{"formula": "(0001) face of beta-Si₃N₄ carrying 6.0 NH₂ and 6.0 NH groups per square nanometer", "case": "etch step (*N)2(*NH)ZrF + HF(g) → (*N)2ZrF2···*NH2 (HF adding across the Zr-N back bond (to *NH); Zr in place of the reacting Si atom; the site also has a dative bond to *NH), simulation box with 1.50 nm² in-plane area", "xc": "RPBE//r²SCAN+rVV10", "remark": "not checked against measurements", "reactant adsorption energy (negative if bound) [eV]": -0.41, "E_rxn (product minus isolated reactants) [eV]": -1.05}
{"formula": "silanol-terminated SiO₂(101) in the α-cristobalite structure, αOH = 4.9 OH/nm² (single silanols only)", "case": "reaction O-SiMe2Cl* + O3 → O-SiMeCl(OOOMe)* (oxidant's insertion; following O-H* + SiMe2Cl2 → O-SiMe2Cl* + HCl; the grafted Si is bonded to one O of the surface), slab model with a 1.63 nm² lateral cell", "xc": "RPBE//r²SCAN+rVV10", "remark": "not checked against measurements", "adsorption energy before reaction (negative if bound) [eV]": 0.08, "energy change on going from the separated reactants to the product [eV]": -1.89, "reaction energy for the lowest-energy site found, from separated reactants to product [eV]": -1.96}
{"formula": "AlSb(110) clean surface", "case": "reaction Zn(CH3)2(g) → ZnCH3* + CH3* (dissociative adsorption; ZnCH3 goes to the Sb atom and CH3 to the Al atom) at two bonded surface atoms (bare Al and bare Sb), slab model with a 1.61 nm² lateral cell", "xc": "RPBE//r²SCAN+rVV10", "remark": "not checked against measurements", "adsorption energy before reaction (negative if bound) [eV]": 0.16, "energy change on going from the separated reactants to the product [eV]": -0.60}
{"formula": "Cl-terminated Ge(001)-(2×1) except at the reaction site", "case": "reaction Si3H8(g) → SiH(SiH3)2* + H* (dissociative adsorption) at the two atoms of one dimer (bare Ge and bare Ge), slab model with a 2.56 nm² lateral cell", "xc": "RPBE//r²SCAN+rVV10", "remark": "not checked against measurements", "adsorption energy before reaction (negative if bound) [eV]": 0.23, "energy change on going from the separated reactants to the product [eV]": -0.47}
{"formula": "H-terminated Si(001)-(2×1) except at the reaction site", "case": "reaction SiCl4(g) → SiCl3* + Cl* (dissociative adsorption) at neighbouring atoms of two dimers in one row (bare Si and bare Si), slab model with a 2.36 nm² lateral cell", "xc": "rev-vdW-DF2//r²SCAN+rVV10", "remark": "not checked against measurements", "adsorption energy before reaction (negative if bound) [eV]": -0.39, "energy change on going from the separated reactants to the product [eV]": -2.68}
{"formula": "anatase TiO₂(001) with a terminal hydroxyl coverage of 4.7 OH/nm²", "case": "reaction O-TiF3* + H2O → O-TiF2(OH)* + HF (co-reactant's ligand exchange; following O-H* + TiF4 → O-TiF3* + HF; the grafted Ti is bonded to one O and one OH of the surface), slab model with a 1.28 nm² lateral cell", "xc": "HSE06-D3(BJ)//r²SCAN+rVV10", "remark": "not checked against measurements", "adsorption energy before reaction (negative if bound) [eV]": -0.62, "energy of reaction between isolated reactants and isolated products [eV]": 0.43, "overall reaction energy at the best site found, separated reactants to separated products [eV]": 0.16, "pre-desorption reaction energy, from separated reactants to adsorbed products [eV]": 0.05, "desorption energy of the gaseous product [eV]": 0.37}
{"formula": "adsorbate-free InP(110)", "case": "etch step XeF2(g) → 2 F (each on 1 In) + Xe (near the surface, with no covalent bond to it) (XeF2 breaking its Xe-F bond), periodic surface cell, 1.47 nm² in area", "xc": "HSE06-D3(BJ)//r²SCAN+rVV10", "remark": "not checked against measurements", "adsorption energy before reaction (negative if bound) [eV]": -0.64, "energy change from the separated reactants to the product [eV]": -3.69}
{"formula": "hydroxylated α-Al₂O₃ substrate, (0001) face, bridging OH site density 15.3 nm⁻²", "case": "reaction O-H* + Fe(iPr-amd)2 → O-Fe(iPr-amd)* + HiPr-amd (first ligand exchange; iPr-amd = N,N'-diisopropylacetamidinato), slab model with a 1.37 nm² lateral cell", "xc": "r²SCAN+rVV10", "remark": "not checked against measurements", "adsorption energy before reaction (negative if bound) [eV]": -1.29, "energy of reaction between isolated reactants and isolated products [eV]": -0.43, "overall reaction energy at the best site found, separated reactants to separated products [eV]": -0.70, "pre-desorption reaction energy, from separated reactants to adsorbed products [eV]": -1.37, "desorption energy of the gaseous product [eV]": 0.95}
{"formula": "bare r-SnO₂(110) (r = rutile)", "case": "ligand transfer O* + TiF4 → O-TiF3* + F*, which hands F to a top Sn atom (originally bonded to 5 O), periodic surface cell, 1.29 nm² in area", "xc": "ωB97M-V//r²SCAN+rVV10", "remark": "not checked against measurements; sensitive to the slab's thickness", "adsorption energy before reaction (negative if bound) [eV]": -2.25, "energy change from the separated reactants to the product [eV]": -2.21}
{"formula": "surface site with coordination number 5 on α-AlF₃(011̄2)", "case": "ligand transfer F* + Al(C2H5)3 → C2H5* + AlF(C2H5)2, which hands C2H5 to a top Al atom (originally bonded to 5 F), periodic surface cell, 1.92 nm² in area", "xc": "RPBE//r²SCAN+rVV10", "remark": "not checked against measurements", "adsorption energy before reaction (negative if bound) [eV]": -0.35, "energy of the adsorbed product state with respect to the separated reactants [eV]": 0.64, "reaction energy with the surface in its lowest-energy configuration found, separated reactants to separated products [eV]": 0.73}
{"formula": "hydroxylated m-HfO₂(1̄11) (2.3 terminal OH, 2.3 bridging OH and 2.3 H₂O per nm²)", "case": "reaction O-H* + AlMe3 → O-AlMe2* + CH4 (first ligand exchange), slab model with a 1.31 nm² lateral cell", "xc": "ωB97M-V//r²SCAN+rVV10", "remark": "not checked against measurements; other bonds change too", "adsorption energy before reaction (negative if bound) [eV]": -1.63}
{"formula": "fluorinated wurtzite ZnO (101̄0) surface with an F coverage of 11.9 nm⁻²", "case": "ligand transfer F* + SiI(CH3)3 → I* + SiF(CH3)3, which hands I to a top Zn atom (originally bonded to 4 F and 1 O), periodic surface cell, 1.34 nm² in area", "xc": "rev-vdW-DF2//r²SCAN+rVV10", "remark": "not checked against measurements; the surface is metastable, as it has a lower form", "adsorption energy before reaction (negative if bound) [eV]": -0.54, "E_rxn, isolated reactants to isolated products [eV]": -1.28, "energy of the adsorbed product state with respect to the separated reactants [eV]": -1.69, "product desorption energy [eV]": 0.41}
{"formula": "H-covered AlN(0001)-2×2 with N adatoms", "case": "reaction B(C2H5)3(g) + H* → B(C2H5)2* + C2H6(g) (exchange with a surface group; the molecule's C atom bonds to the surface group's H atom, and the rest of the molecule stays on the surface) at a surface N adatom, 1.00 nm² cell", "xc": "HSE06-D3(BJ)//r²SCAN+rVV10", "remark": "not checked against measurements; includes a rearrangement of the surface", "reactant adsorption energy (negative if bound) [eV]": -1.56}
{"formula": "Si₀.₅Ge₀.₅(100)-(2×1):Cl (one Cl per dimer atom)", "case": "etch step (*Ge)GeCl3 + H(g) → *Ge• + GeHCl3(g) (H• breaking the last Ge-Ge back bond; once the site has reacted with 2 Cl2), at a site with one Ge that starts bonded to Cl at 2.17, Cl at 2.17, Cl at 2.19 and Ge at 2.57 Å, whose 2.57 Å bond breaks, 1.22 nm² cell", "xc": "RPBE//r²SCAN+rVV10", "remark": "not checked against measurements; includes the strain of a crowded layer; one random arrangement of the alloy", "reactant adsorption energy (negative if bound) [eV]": 0.08}
{"formula": "hydrogen-terminated 4H-SiC(112̄0) surface", "case": "reaction SiH4(g) + H* → SiH3* + H2(g) (exchange with a surface group; the molecule's Si atom gives one of its own H atoms to the leaving group, and takes the surface's) at a surface Si atom, simulation box cross-sectional area: 1.07 nm2", "xc": "HSE06-D3(BJ)//r²SCAN+rVV10 with a CCSD(T) cluster correction", "remark": "not checked against measurements", "reactant adsorption energy (negative if bound) [eV]": -0.25, "E(separated products) − E(separated reactants) [eV]": 0.16, "pre-desorption reaction energy E_rxn (vs. separated reactants) [eV]": 0.15, "desorption energy of the gas-phase product [eV]": 0.01}
{"formula": "GaN(101̄0) clean surface", "case": "reaction B(C2H5)3(g) → B(C2H5)2* + C2H5* (dissociative adsorption; B(C2H5)2 goes to the N atom and C2H5 to the Ga atom) at two top atoms that face each other across a trough (bare Ga and bare N), slab model with a 1.32 nm² lateral cell", "xc": "r²SCAN+rVV10", "remark": "not checked against measurements", "adsorption energy before reaction (negative if bound) [eV]": -1.65, "energy change on going from the separated reactants to the product [eV]": -1.88}
{"formula": "clean Au(111)", "case": "reaction W(CO)6 → W(CO)5* + CO* (dissociative adsorption), slab model with a 1.16 nm² lateral cell", "xc": "RPBE//r²SCAN+rVV10", "remark": "not checked against measurements", "adsorption energy before reaction (negative if bound) [eV]": 0.39, "energy change on going from the separated reactants to the product [eV]": 1.63, "reaction energy for the lowest-energy site found, from separated reactants to product [eV]": 1.46}
{"formula": "clean Ru(101̄0)", "case": "etch step O2(g) → 2 O (each on 2 Ru) (O2 breaking its O-O bond), periodic surface cell, 0.92 nm² in area", "xc": "rev-vdW-DF2//r²SCAN+rVV10", "remark": "not checked against measurements; its electronic state is in doubt; r2SCAN+rVV10's magnetism here may be an artefact", "adsorption energy before reaction (negative if bound) [eV]": -2.80, "energy change from the separated reactants to the product [eV]": -5.66}
{"formula": "pristine monoclinic ZrO₂(001)", "case": "etch step PF3(g) → F (on 2 Zr) + PF2 (on 1 O and 1 Zr), with the surface's Zr-O parted (PF3 breaking its P-F bond), periodic surface cell, 1.07 nm² in area", "xc": "ωB97M-V//r²SCAN+rVV10", "remark": "not checked against measurements; the surface is metastable, as it has a lower form", "adsorption energy before reaction (negative if bound) [eV]": -0.81, "energy change from the separated reactants to the product [eV]": -3.27}
{"formula": "GaAs (001) (clean, c(4x4) beta reconstruction)", "case": "reaction Sb(CH3)3(g) → Sb(CH3)2* + CH3* (dissociative adsorption) at the two atoms of one dimer (bare As and bare As), the block's central dimer, A_cell = 1.28 nm²", "xc": "RPBE//r²SCAN+rVV10", "remark": "not checked against measurements", "adsorption energy before reaction (negative if bound) [eV]": 0.17, "reaction energy for the lowest-energy site found, from separated reactants to product [eV]": 0.28}
{"formula": "diamond(111) with H on all top C atoms, one apiece", "case": "etch step (*C)3CH + F(g) → (*C)3C• + HF(g) (F• taking H), periodic surface cell, 0.88 nm² in area", "xc": "RPBE//r²SCAN+rVV10", "remark": "not checked against measurements; its electronic state is in doubt; the gas has taken charge in one state, which semilocal DFT tends to put too low", "adsorption energy before reaction (negative if bound) [eV]": -1.67}
{"formula": "bare MgO(100)", "case": "ligand transfer O* + PF5 → O-PF4* + F*, which hands F to a top Mg atom (originally bonded to 5 O), 1.41 nm² cell", "xc": "HSE06-D3(BJ)//r²SCAN+rVV10", "remark": "not checked against measurements", "adsorption energy before reaction (negative if bound) [eV]": -2.94}
{"formula": "clean Al(111)", "case": "reaction AlHMe2 → AlMe2* + H* (dissociative adsorption), slab model with a 1.10 nm² lateral cell", "xc": "RPBE//r²SCAN+rVV10", "remark": "not checked against measurements", "adsorption energy before reaction (negative if bound) [eV]": -0.50, "energy change on going from the separated reactants to the product [eV]": 0.09}
{"formula": "chlorine-passivated germanium (001) surface with 2×1 periodicity", "case": "reaction P(SiH3)3(g) + Cl* → P(SiH3)2* + SiH3Cl(g) (exchange with a surface group; the two bonds swap partners) at a surface Sn atom next to Ge, slab model with a 2.56 nm² lateral cell", "xc": "rev-vdW-DF2//r²SCAN+rVV10", "remark": "not checked against measurements", "adsorption energy before reaction (negative if bound) [eV]": -0.55, "energy of reaction between isolated reactants and isolated products [eV]": -0.46, "pre-desorption reaction energy, from separated reactants to adsorbed products [eV]": -0.47, "desorption energy of the gaseous product [eV]": 0.01}